Computed values

When Ba2Mg3Ge in R-3m is calculated with PBEsol, the elastic stiffness coefficient c33 is 53.03 GPa, the elastic stiffness coefficient c44 is 19.66 GPa, the Hill-averaged Poisson ratio is 0.242, the longitudinal sound velocity v_l (polycrystalline) is 3.709 km s⁻¹, the speed of sound (shear waves, polycrystal) is 2.163 km s⁻¹ and the elastic Debye temperature θ_D is 233.1 K.

We ran PBEsol on tetragonal CuNi₂Al₃ in P4/mmm, tetragonal and found that its elastic stiffness coefficient c33 is 202.7 GPa, its elastic stiffness coefficient c44 is 119.5 GPa and its Hill-averaged Poisson ratio is 0.305.

When tetragonal MgYNO in P4/mmm, tetragonal is calculated with LDA, the elastic stiffness coefficient c33 is 387.3 GPa, the elastic stiffness coefficient c44 is 124.6 GPa, the Hill-averaged Poisson ratio is 0.208, the longitudinal sound velocity v_l (polycrystalline) is 8.232 km s⁻¹, the speed of sound (shear waves, polycrystal) is 5.001 km s⁻¹ and the elastic Debye temperature θ_D is 715.8 K.

We ran r²SCAN on rutile MgF2 in P42/mnm and found that its elastic stiffness coefficient c33 is 216.8 GPa, its elastic stiffness coefficient c44 is 58.85 GPa, its Hill-averaged Poisson ratio is 0.280, its longitudinal sound velocity v_l (polycrystalline) is 7.606 km s⁻¹, its speed of sound (shear waves, polycrystal) is 4.206 km s⁻¹ and its elastic Debye temperature θ_D is 632.6 K. In experiments on it, the C33 is 204.7 GPa (sellaite, single crystal), the C44 is 55.2 GPa (single crystal, 298 K, ultrasonic pulse), the Poisson's ratio is 0.27 (polycrystal, hot pressed), the longitudinal speed of sound is 7.41 km/s (rutile, polycrystal, 298 K, ultrasonic pulse), the transverse speed of sound is 4.164 km/s (rutile, polycrystal, 298 K, ultrasonic pulse) and the Debye temperature is 535 K (tetragonal, single crystal).

When tetragonal LiIr₂Ge₂ in I4/mmm, tetragonal is calculated with r²SCAN, the elastic stiffness coefficient c33 is 194.8 GPa, the elastic stiffness coefficient c44 is 9.36 GPa and the Hill-averaged Poisson ratio is 0.386.

We ran PBEsol on tetragonal HfZr₃V₄N₄ in I4mm, tetragonal and found that its elastic stiffness coefficient c33 is 449.9 GPa, its elastic stiffness coefficient c44 is 128.9 GPa, its Hill-averaged Poisson ratio is 0.250, its longitudinal sound velocity v_l (polycrystalline) is 7.319 km s⁻¹, its speed of sound (shear waves, polycrystal) is 4.226 km s⁻¹ and its elastic Debye temperature θ_D is 603.2 K.

We ran r²SCAN on trigonal Hf₃C₂N in P3̄m1, trigonal and found that its elastic stiffness coefficient c33 is 514.1 GPa, its elastic stiffness coefficient c44 is 202.4 GPa, its Hill-averaged Poisson ratio is 0.187, its longitudinal sound velocity v_l (polycrystalline) is 6.358 km s⁻¹, its speed of sound (shear waves, polycrystal) is 3.943 km s⁻¹ and its elastic Debye temperature θ_D is 561.9 K.

When tetragonal Cs₂SnCl₄I₂ in I4/mmm, tetragonal is calculated with PBEsol, the elastic stiffness coefficient c33 is 12.00 GPa, the elastic stiffness coefficient c44 is 6.34 GPa, the maximum zone-centre vibrational frequency of the computational cell is 274.4 cm⁻¹, the Hill-averaged Poisson ratio is 0.295, the longitudinal sound velocity v_l (polycrystalline) is 2.106 km s⁻¹ and the speed of sound (shear waves, polycrystal) is 1.135 km s⁻¹.

We ran PBEsol on rhombohedral KSc₂FeO₆ in R3̄, rhombohedral and found that its elastic stiffness coefficient c33 is 210.1 GPa, its elastic stiffness coefficient c44 is 42.18 GPa, its largest on-site spin moment is 2.139 Bohr magnetons, its Hill-averaged Poisson ratio is 0.285, its longitudinal sound velocity v_l (polycrystalline) is 6.909 km s⁻¹ and its speed of sound (shear waves, polycrystal) is 3.788 km s⁻¹.

We ran HSE06 on BaMgAu2In2 in P-3m1 and found that its elastic stiffness coefficient c33 is 75.48 GPa, its elastic stiffness coefficient c44 is 17.24 GPa, its Hill-averaged Poisson ratio is 0.351, its longitudinal sound velocity v_l (polycrystalline) is 3.040 km s⁻¹, its speed of sound (shear waves, polycrystal) is 1.458 km s⁻¹ and its elastic Debye temperature θ_D is 164.4 K.

When hexagonal Ba₂Zn₂SiSn in P6̄m2, hexagonal is calculated with PBEsol, the elastic stiffness coefficient c33 is 62.56 GPa, the elastic stiffness coefficient c44 is 28.60 GPa, the free-carrier plasma energy averaged over all directions is 2.250 eV, the ab-plane unscreened plasma frequency is 2.626 eV, the intraband plasma energy for polarisation parallel to the c axis is 1.178 eV and the direction-averaged resistivity scaling figure of merit (ρ_0λ) is 46.86 10⁻¹⁶ Ω m².

We ran PBEsol on tetragonal Sc₄ZrCu in P4/mmm, tetragonal and found that its elastic stiffness coefficient c33 is 102.3 GPa, its elastic stiffness coefficient c44 is 47.67 GPa, its free-carrier plasma energy averaged over all directions is 3.002 eV, its ab-plane unscreened plasma frequency is 3.305 eV, its intraband plasma energy for polarisation parallel to the c axis is 2.279 eV and its direction-averaged resistivity scaling figure of merit (ρ_0λ) is 14.02 10⁻¹⁶ Ω m².

We ran PBEsol on tetragonal WPdNi₂Ge₂ in P4mm, tetragonal and found that its elastic stiffness coefficient c33 is 327.1 GPa, its elastic stiffness coefficient c44 is 52.20 GPa, its Hill-averaged Poisson ratio is 0.369, its longitudinal sound velocity v_l (polycrystalline) is 5.022 km s⁻¹, its speed of sound (shear waves, polycrystal) is 2.287 km s⁻¹ and its elastic Debye temperature θ_D is 323.3 K.

When tetragonal Sr₂RuGaN in P4/mmm, tetragonal is calculated with PBEsol, the elastic stiffness coefficient c33 is 325.2 GPa, the elastic stiffness coefficient c44 is 38.43 GPa, the free-carrier plasma energy averaged over all directions is 4.362 eV, the ab-plane unscreened plasma frequency is 4.306 eV, the intraband plasma energy for polarisation parallel to the c axis is 4.474 eV and the direction-averaged resistivity scaling figure of merit (ρ_0λ) is 16.81 10⁻¹⁶ Ω m².

When tetragonal LaIrSn₃ in I4mm, tetragonal is calculated with PBEsol, the elastic stiffness coefficient c33 is 138.5 GPa, the elastic stiffness coefficient c44 is 14.06 GPa, the free-carrier plasma energy averaged over all directions is 3.245 eV, the ab-plane unscreened plasma frequency is 3.135 eV, the intraband plasma energy for polarisation parallel to the c axis is 3.456 eV and the direction-averaged resistivity scaling figure of merit (ρ_0λ) is 26.17 10⁻¹⁶ Ω m².

When tetragonal Ni₂CuZn₄ in I4/mmm, tetragonal is calculated with PBEsol, the elastic stiffness coefficient c33 is 171.2 GPa, the elastic stiffness coefficient c44 is 86.49 GPa and the Hill-averaged Poisson ratio is 0.379.

When tetragonal Tl₂CdZnF₆ in P4/mmm, tetragonal is calculated with optB88-vdW, the elastic stiffness coefficient c33 is 132.4 GPa, the elastic stiffness coefficient c44 is 19.50 GPa, the Hill-averaged Poisson ratio is 0.343, the longitudinal sound velocity v_l (polycrystalline) is 3.978 km s⁻¹, the speed of sound (shear waves, polycrystal) is 1.943 km s⁻¹ and the elastic Debye temperature θ_D is 258.4 K.

When tetragonal Ba₃GaO₅ in I4/mcm, tetragonal is calculated with PBEsol, the elastic stiffness coefficient c33 is 132.2 GPa, the elastic stiffness coefficient c44 is 41.34 GPa, the Hill-averaged Poisson ratio is 0.309, the longitudinal sound velocity v_l (polycrystalline) is 4.404 km s⁻¹, the speed of sound (shear waves, polycrystal) is 2.316 km s⁻¹ and the elastic Debye temperature θ_D is 301.9 K.

We ran PBEsol on trigonal ScCu₃In₂O₆ in P3̄m1, trigonal and found that its elastic stiffness coefficient c33 is 357.4 GPa, its elastic stiffness coefficient c44 is 18.55 GPa, its Hill-averaged Poisson ratio is 0.368, its longitudinal sound velocity v_l (polycrystalline) is 5.742 km s⁻¹, its speed of sound (shear waves, polycrystal) is 2.621 km s⁻¹ and its elastic Debye temperature θ_D is 371.6 K.

When Zr4GaSiC2 in P-6m2 is calculated with PBEsol, the elastic stiffness coefficient c33 is 256.7 GPa, the elastic stiffness coefficient c44 is 105.8 GPa, the Hill-averaged Poisson ratio is 0.229, the longitudinal sound velocity v_l (polycrystalline) is 6.691 km s⁻¹, the speed of sound (shear waves, polycrystal) is 3.969 km s⁻¹ and the elastic Debye temperature θ_D is 517.2 K.

We ran PBEsol on tetragonal Zr₄NiSi in I422, tetragonal and found that its elastic stiffness coefficient c33 is 118.2 GPa, its elastic stiffness coefficient c44 is 45.06 GPa, its free-carrier plasma energy averaged over all directions is 2.900 eV, its ab-plane unscreened plasma frequency is 2.582 eV, its intraband plasma energy for polarisation parallel to the c axis is 3.451 eV and its direction-averaged resistivity scaling figure of merit (ρ_0λ) is 13.99 10⁻¹⁶ Ω m².

We ran PBEsol on hexagonal Ti₄C₂AsSe in P6̄m2, hexagonal and found that its elastic stiffness coefficient c33 is 321.1 GPa, its elastic stiffness coefficient c44 is 162.6 GPa, its Hill-averaged Poisson ratio is 0.245, its longitudinal sound velocity v_l (polycrystalline) is 7.464 km s⁻¹, its speed of sound (shear waves, polycrystal) is 4.337 km s⁻¹ and its elastic Debye temperature θ_D is 609.7 K.

We ran PBEsol on tetragonal LaY₄Cd in P4/mmm, tetragonal and found that its elastic stiffness coefficient c33 is 55.63 GPa, its elastic stiffness coefficient c44 is 33.25 GPa, its free-carrier plasma energy averaged over all directions is 2.908 eV, its ab-plane unscreened plasma frequency is 3.294 eV, its intraband plasma energy for polarisation parallel to the c axis is 1.915 eV and its direction-averaged resistivity scaling figure of merit (ρ_0λ) is 16.68 10⁻¹⁶ Ω m².

We ran HSE06 on W5Cr in P4/mmm and found that its elastic stiffness coefficient c33 is 579.5 GPa, its elastic stiffness coefficient c44 is 148.2 GPa, its Hill-averaged Poisson ratio is 0.281, its longitudinal sound velocity v_l (polycrystalline) is 5.517 km s⁻¹, its speed of sound (shear waves, polycrystal) is 3.043 km s⁻¹ and its elastic Debye temperature θ_D is 408.3 K.

When hexagonal Y₃Cu₂PdIn₃ in P6̄2m, hexagonal is calculated with PBEsol, the elastic stiffness coefficient c33 is 106.9 GPa, the elastic stiffness coefficient c44 is 65.39 GPa, the maximum zone-centre vibrational frequency of the computational cell is 178.1 cm⁻¹, the Hill-averaged Poisson ratio is 0.294, the longitudinal sound velocity v_l (polycrystalline) is 4.433 km s⁻¹ and the speed of sound (shear waves, polycrystal) is 2.393 km s⁻¹.

When tetragonal Zr₄NiRu in I422, tetragonal is calculated with PBEsol, the elastic stiffness coefficient c33 is 151.1 GPa, the elastic stiffness coefficient c44 is 11.79 GPa, the Hill-averaged Poisson ratio is 0.430, the longitudinal sound velocity v_l (polycrystalline) is 4.411 km s⁻¹, the speed of sound (shear waves, polycrystal) is 1.547 km s⁻¹ and the elastic Debye temperature θ_D is 197.8 K.

When trigonal BaLa₂Se₃ in P3̄m1, trigonal is calculated with HSE06, the elastic stiffness coefficient c33 is 90.43 GPa, the elastic stiffness coefficient c44 is 47.14 GPa, the Hill-averaged Poisson ratio is 0.275, the longitudinal sound velocity v_l (polycrystalline) is 4.112 km s⁻¹, the speed of sound (shear waves, polycrystal) is 2.291 km s⁻¹ and the elastic Debye temperature θ_D is 243.3 K.

We ran rVV10 on Pt2TeS3 in P-3m1 and found that its elastic stiffness coefficient c33 is 31.86 GPa, its elastic stiffness coefficient c44 is 22.60 GPa, its maximum zone-centre vibrational frequency of the computational cell is 313.7 cm⁻¹ and its Hill-averaged Poisson ratio is 0.252.

When KBeP in P-6m2 is calculated with PBEsol, the elastic stiffness coefficient c33 is 80.11 GPa, the elastic stiffness coefficient c44 is 21.10 GPa, the Hill-averaged Poisson ratio is 0.200, the longitudinal sound velocity v_l (polycrystalline) is 6.688 km s⁻¹, the speed of sound (shear waves, polycrystal) is 4.096 km s⁻¹ and the elastic Debye temperature θ_D is 493.0 K.

We ran PBEsol on trigonal Sc₂O₂Te in P3̄m1, trigonal and found that its elastic stiffness coefficient c33 is 207.7 GPa, its elastic stiffness coefficient c44 is 74.08 GPa, its Hill-averaged Poisson ratio is 0.278, its longitudinal sound velocity v_l (polycrystalline) is 6.167 km s⁻¹, its speed of sound (shear waves, polycrystal) is 3.419 km s⁻¹ and its elastic Debye temperature θ_D is 455.1 K.

When rhombohedral BaIn₂PbO₆ in R3̄, rhombohedral is calculated with PBEsol, the elastic stiffness coefficient c33 is 117.2 GPa, the elastic stiffness coefficient c44 is 22.34 GPa, the Hill-averaged Poisson ratio is 0.302, the longitudinal sound velocity v_l (polycrystalline) is 4.584 km s⁻¹, the speed of sound (shear waves, polycrystal) is 2.443 km s⁻¹ and the elastic Debye temperature θ_D is 313.8 K.

When hexagonal TiRuGa in P6̄2m, hexagonal is calculated with PBEsol, the elastic stiffness coefficient c33 is 258.4 GPa, the elastic stiffness coefficient c44 is 117.2 GPa, the Hill-averaged Poisson ratio is 0.303, the longitudinal sound velocity v_l (polycrystalline) is 6.092 km s⁻¹, the speed of sound (shear waves, polycrystal) is 3.236 km s⁻¹ and the elastic Debye temperature θ_D is 442.3 K.